DFT results

| Formula | System | Method | Remark | Result |
|---|---|---|---|---|
| mono-F-terminated Si(111), one F per top-layer Si | etch step (*Si)3SiF + H2O(g) + H2O(g) → (*Si)3Si(OH) + HF(g) + H2O(g) (H2O replacing F, with a second H2O as the proton's relay), surface unit cell of 1.15 nm² | rev-vdW-DF2//r²SCAN+rVV10 | r2SCAN+rVV10 missed its lab check on barriers | activation barrier relative to the adsorbed state 0.31 eV; transition state energy with respect to the separated reactants -0.43 eV; barrier for the reverse step, starting from the adsorbed products 0.12 eV; overall barrier including desorption (largest rise from any state to a later one) 0.99 eV |
| SiO2(101) surface (α-cristobalite) bearing 4.9 OH/nm² as single silanols | reaction W(CO)6 → W(CO)5* + CO (neutral ligand's displacement), surface cell area 1.63 nm² | rev-vdW-DF2//r²SCAN+rVV10 | not checked against measurements | activation barrier relative to the adsorbed state 1.49 eV; ETS relative to separated reactants 1.06 eV; ΔE‡_rev (adsorbed products) 0.65 eV; overall energy barrier including desorption (largest rise from any state to a later one) 1.49 eV |